Computed values

With DFT (r2SCAN), we obtain for Cd2HgTe5Zn2 (R3m) (ordered R3m structure with 30% unlike-atom pairs) an electron effective mass m* of 0.07 m_e.

Calculations on C2H10N2S5 (P21212) with rVV10 yield an electron effective mass m* of 1.24 m_e.

With DFT (r2SCAN), we obtain for lithium hexafluorogermanate (Li2GeF6) (P321) an electron effective mass m* of 0.81 m_e.

With vdW-DF-C09, we obtain for aluminum trihydride (AlH3) (R-3c) (at 15 GPa) an electron effective mass m* of 0.35 m_e.

With TPSS, we obtain for AlCsTe2 (Ama2) an electron effective mass m* of 0.73 m_e.

With mBEEF, we obtain for Ca3O6Sc2 (I4/mmm) (lattice parameters set to Ca3Al2O6 values) (remark: doubtful) an electron effective mass m* of 1.33 m_e.

Calculations on antimony(V) chloride (SbCl5) (P21/c) (at 2 GPa) with r2SCAN+D3(BJ) (remark: doubtful) yield an electron effective mass m* of 2.48 m_e.

With DFT (LDA), we obtain for XeF2 (I4/mmm) (+0.75% uniaxial strain along [001]) an electron effective mass m* of 1.13 m_e.

With BEEF-vdW, we obtain for Ge2O7PbTi (C2) (remark: doubtful) an electron effective mass m* of 3.47 m_e.

Calculations on Al2As3In4P3 (P3m1) with hybrid DFT (HSE06) yield an electron effective mass m* of 0.09 m_e.

Calculations on AlInSb2 (R3m) (biaxially strained by -2% in the (0001) plane) with DFT (r2SCAN) yield an electron effective mass m* of 0.18 m_e.

Calculations on Al2CaO5Sr (Cm) with PBEsol+D3 yield an electron effective mass m* of 0.43 m_e.

With DFT-PBEsol, we obtain for WGeO4 (Pnna) (+1% biaxial strain in the (001) plane) an electron effective mass m* of 1.88 m_e.

With DFT (r2SCAN), we obtain for Ba2CdF6 (I4/mmm) an electron effective mass m* of 0.57 m_e.

Calculations on CsLaO6Ti2 (P4/mmm) with DFT-PBEsol (remark: doubtful) yield an electron effective mass m* of 0.61 m_e.

Calculations on KAgTlAlS4 (I-4) with LMBJ yield an electron effective mass m* of 0.58 m_e.

With DFT (r2SCAN), we obtain for CdF2 (Pnma) (on the lattice of CaF2) an electron effective mass m* of 0.36 m_e. Measurements on unstrained CdF2 (Fm-3m) find an electron mass of 0.4 m_e.

Calculations on Cd4HgS2Te3 (Cm) with DFT (r2SCAN) yield an electron effective mass m* of 0.08 m_e.

Calculations on Bi2BrClO8Sb4 (I4/mmm) with DFT-PBEsol yield an electron effective mass m* of 0.27 m_e.

Calculations on S (C2/c) (-0.75% biaxial strain in the (100) plane) with HSE06+D3 yield an electron effective mass m* of 0.97 m_e.

Calculations on C26H12Se8 (P-1) with optB88-vdW yield an electron effective mass m* of 3.82 m_e.

Calculations on LN-type zinc tin trioxide (biaxially strained by -0.75% in the (11-20) plane) with DFT (r2SCAN) yield an electron effective mass m* of 0.22 m_e.

Calculations on C26H18Se2 (P-1) (at 2 GPa) with r2SCAN+D3(BJ) (remark: doubtful: two programs disagree under rVV10) yield an electron effective mass m* of 5.57 m_e.

Calculations on SrPb2Br6 (R-3m) with rVV10 yield an electron effective mass m* of 0.43 m_e.